DFT results

crystal  case  functional  remark  result
NH2NH adsorbed on Ru(0001) precovered with 5.9 C2H5 per nm²  1.02 nm² cell  r2SCAN+rVV10//rev-vdW-DF2  the same calculation in rev-vdW-DF2 missed its lab check on clean surfaces  energy of formation from NH3(g) and H2(g) 1.12 eV; adsorption energy difference from the bare surface (positive if weaker) 1.07 eV
a Si vacancy near the interface of SiO2 on 4H-SiC(1-100)  5.5 Å into the 4H-SiC from interface 1, at a site bonded to 4 C, Fermi level at the VBM of 4H-SiC, against Si  HSE06 hybrid DFT  one site in one model; the defect moves or rebonds away from this site; not checked against measurements  defect formation energy in charge state +2 3.91 eV; defect formation energy in charge state +1 5.17 eV; defect formation energy in charge state 0 7.24 eV
O* on Rh(111) with 9.9 pre-adsorbed O* per nm²  1.01 nm² cell  r2SCAN+rVV10//rev-vdW-DF2  the same calculation in rev-vdW-DF2 missed its lab check on clean surfaces; the layer rearranges into a higher form than its reference, and a lower one may exist; the search may have missed a lower arrangement of the layer; the slab's lower magnetic state isn't used  energy of formation from H2O(g) and H2(g) 1.27 eV; adsorption energy difference from the bare surface (positive if weaker) 1.10 eV
self-trapped holes (a peroxide at charge +2) in amorphous Ga-Zn oxide (Ga:Zn = 1:1)  mean over sites at the top of the valence band, Fermi level at the conduction band minimum, against the perfect film  HSE06 hybrid DFT  a learned potential made the glass; not checked against measurements, and a related check on crystals missed  formation energy in charge state +2 4.42 eV
acac adsorbed on Al/Cu-terminated η2-CuAl(001) (axes b < c < a)  acac: acetylacetonate  optB88-vdW//rev-vdW-DF2  the same calculation in rev-vdW-DF2 missed its lab check  E_f [CH4(g)/H2O(g)/H2(g) reference] 2.60 eV
O_i in a-InGaZnO4 (quench rate 3 K/ps)  at a site where it rests at charge 0 as a peroxide ion, with O bonded to Zn at 2.08 Å, Ga at 2.20 Å, Zn at 2.21 Å, and O bonded to Ga at 1.93 Å, In at 2.20 Å, Fermi level at the conduction band minimum, against ½O2  HISS  a learned potential made the glass; not checked against measurements, and a related check on crystals missed; one site in one model; includes a lasting rearrangement of the glass  formation energy in charge state -2 -2.24 eV
SiI2OCH(CH2N(CH3)2)(CH3)/NiSi(010) (Ni/Si-terminated, b < a < c)  -  optB88-vdW//rev-vdW-DF2  the same calculation in rev-vdW-DF2 missed its lab check; the surface itself rearranges  formation energy (against CH4(g), NH3(g), H2O(g), SiH4(g), HI(g) and H2(g)) -0.39 eV
aluminum substituting for zirconium near the interface of amorphous ZrO2 on amorphous Al2O3  1.3 Å into the amorphous ZrO2 from interface 1, at a site bonded to 7 O, Fermi level at the VBM of amorphous ZrO2, against fcc Al and hcp Zr  HISS  one site in one model; not converged with the cell's size; a hybrid's energy for a metal is a doubtful reference; not checked against measurements  defect formation energy in charge state +2 0.09 eV; defect formation energy in charge state +1 1.60 eV; defect formation energy in charge state 0 4.70 eV
HfH(cyclo[CCHCHCHCH])Cp(NH) adsorbed on Hf/N-terminated HfN(100)  -  r2SCAN+rVV10//rev-vdW-DF2  the same calculation in rev-vdW-DF2 missed its lab check  E_f (vs. Hf(s), CH4(g), NH3(g), H2(g)) 6.56 eV
O at an interstitial site in amorphous In-Zn oxide (In:Zn = 5:1 at. ratio)  mean over sites, Fermi level at the conduction band minimum, against ½O2  HSE06 (relaxed in HSE06)  a learned potential made the glass; not checked against measurements, and a related check on crystals missed  formation energy in charge state -2 -0.33 eV
Ni(CH2CHCH2) on Al-terminated NiAl(100)  -  r2SCAN+rVV10//rev-vdW-DF2  the same calculation in rev-vdW-DF2 missed its lab check  formation energy with Ni(s), CH4(g) and H2(g) as reference states 1.38 eV
O vacancy near the interface of HfO2/SiO2 on Si(001) (model 2)  2.8 Å into the amorphous SiO2 from interface 3, the second interface of SiO2 with HfO2, at a site bonded to 2 Si, Fermi level at the VBM of Si, against O2 molecules  HISS  one site in one model; not checked against measurements  defect formation energy in charge state 0 5.96 eV